According to LAK, ordered LaNiAs₀.₅P₀.₅ (#187) has a near-Fermi-level density of states (DOS, window half-width ≈ 0.2 eV) of 0.375 states/eV per atom.

According to DFT-r2SCAN, In6P3As2Sb (P3m1) has a frequency of the lowest Γ-point optical mode (negative values denote imaginary frequencies) of 27.25 1/cm, an average κL at 300 K of 14.91 W/(m·K), a phonon thermal conductivity perpendicular to the c-axis at 300 K of 16.75 W/(m·K) and an orientation-averaged phonon thermal conductivity at 300 K for isotopically pure material of 14.95 W/(m·K).